DFT results

tetragonal Hg2Zn5S7 (I-4m2), under biaxial strain of -3% in the (001) plane, other dimensions fixed / r2SCAN / direction-averaged hole mass m_h (harmonic mean) 0.439 m0 / E_strained − E_unstrained 19.49 meV/atom / average in-plane stress (tensile positive) -5.233 GPa
monoclinic Si4H8N2S2 (C2/c), under biaxial strain of -3% in the (100) plane, other dimensions fixed / rVV10 / direction-averaged hole mass m_h (harmonic mean) 4.699 m0 / E_strained − E_unstrained 2.353 meV/atom / average in-plane stress (tensile positive) -1.007 GPa
C2H14F4O5SeZr (P-1) / rVV10 (remark: doubtful) / direction-averaged hole mass m_h (harmonic mean) 6.556 m0
hexagonal CsSrCO3F (P-6m2), (11-20) in-plane biaxial strain of -1% / GLLB-SC (remark: doubtful) / direction-averaged hole mass m_h (harmonic mean) 3.269 m0
stibnite (Sb2S3), shear strain of +2.25% between the [001] and [010] directions / LDA / direction-averaged hole mass m_h (harmonic mean) 0.980 m0
rhombohedral SbScO3 (R3m) / OFR2 / direction-averaged hole mass m_h (harmonic mean) 1.712 m0
monoclinic CuAgAl2S3Te (Cm) / HSE06 (remark: doubtful) / direction-averaged hole mass m_h (harmonic mean) 0.871 m0
RbAuF6 (R-3m) / LDA / direction-averaged hole mass m_h (harmonic mean) 4.135 m0
cubic FrKGaAgCl6 (F-43m) / r2SCAN (remark: doubtful) / direction-averaged hole mass m_h (harmonic mean) 0.725 m0
monoclinic SiF4 (C2/c), under biaxial strain of +2% in the (001) plane, other dimensions fixed / r²SCAN+D3(BJ) (remark: doubtful) / direction-averaged hole mass m_h (harmonic mean) 7.199 m0
orthorhombic Ti3Pd3GeSi2 (Imm2) / PBEsol / direction-averaged hole mass m_h (harmonic mean) 0.899 m0 / optical transition energy (median) 2.425 eV
monoclinic Pb5CdSe6 (C2/m) / r2SCAN / direction-averaged hole mass m_h (harmonic mean) 0.471 m0
monoclinic CaZrTi2O7 (C2) / r2SCAN / direction-averaged hole mass m_h (harmonic mean) 2.183 m0
tetragonal ZnAl2SnN4 (I-42m) / r2SCAN / direction-averaged hole mass m_h (harmonic mean) 0.494 m0
orthorhombic Ca3YNP2 (Immm), uniaxial strain ∥ [001]: +0.75% / r2SCAN / direction-averaged hole mass m_h (harmonic mean) 0.309 m0 / E_strained − E_unstrained 0.485 meV/atom / tension-positive uniaxial stress 0.999 GPa
monoclinic ordered Ta1.5Nb0.5O5 (Cm), (001) in-plane biaxial strain of -1.6% / PBEsol (remark: doubtful) / direction-averaged hole mass m_h (harmonic mean) 2.184 m0
tetragonal MnS (I-4m2) / v2-sregTM / direction-averaged hole mass m_h (harmonic mean) 1.248 m0 / max. atomic spin moment m_s 4.160 μ_B; vs measured: MnS (α, Fm-3m): ordered moment = 5 μB (for Mn, 4.2 K)
orthorhombic LiZnCl3 (Cmc21) / rev-vdW-DF2 / direction-averaged hole mass m_h (harmonic mean) 1.311 m0
rhombohedral Ag3TaSSe3 (R3m), (11-20) in-plane biaxial strain of +2% / PBEsol / direction-averaged hole mass m_h (harmonic mean) 0.645 m0 / E_strained − E_unstrained 2.960 meV/atom / average in-plane stress (tensile positive) 0.861 GPa
trigonal MgPbZnSe3 (P3m1) / r2SCAN / direction-averaged hole mass m_h (harmonic mean) 0.311 m0
epsilon-In2S3, uniaxial strain ∥ [11-20]: -0.5% / PBEsol / direction-averaged hole mass m_h (harmonic mean) 0.664 m0 / E_strained − E_unstrained 0.140 meV/atom / tension-positive uniaxial stress -0.385 GPa
C6H4ClNO2 (P-1), at 3 GPa / rVV10 / direction-averaged hole mass m_h (harmonic mean) 2.445 m0
monoclinic C5FeO5 (C2/c), (001) in-plane biaxial strain of +2% / HSE06+D3 (remark: doubtful: two programs disagree under rVV10) / direction-averaged hole mass m_h (harmonic mean) 7.341 m0
monoclinic C2H6Zn (P21/c), under 3 GPa / rMGGAC (remark: doubtful) / direction-averaged hole mass m_h (harmonic mean) 1.774 m0